DFT results

one-shot HSE06 on r2SCAN+rVV10 orbitals and geometries predicts that a Pca2_1 Hf0.5Zr0.5O2 (111) slab in vacuum (3 cation layers) (P ∥ c, alternating Hf/Zr planes, 4 H2O(ads)/45 Å² on each face) (remark: not checked against measurements; some molecules are loosely bound and turn easily; sensitive to the arrangement of H) has a change in ionisation energy from the bare film (from the bulk band edge, mean of both faces) of -0.66 eV.

one-shot HSE06 on r2SCAN+rVV10 orbitals and geometries gives a Pca2_1 ZrO2 (111) slab in vacuum (5 cation layers) (polarization along c, H2O adsorbed on both sides, 3 per side per 46 Å² surface cell) (remark: not checked against measurements; sensitive to the arrangement of H) a change in ionisation energy from the bare film (from the bulk band edge, mean of both faces) of -0.85 eV.

one-shot HSE06 on r2SCAN+rVV10 orbitals and geometries predicts that a free-standing (111) film of 5 cation layers cut from polar orthorhombic (Pca21) HfO2 (polar axis c, with 4 HF taken up on each face per 45 Å² cell) (remark: not checked against measurements; some molecules are loosely bound and turn easily; sensitive to the arrangement of H) has a change in ionisation energy from the bare film (from the bulk band edge, mean of both faces) of 0.33 eV.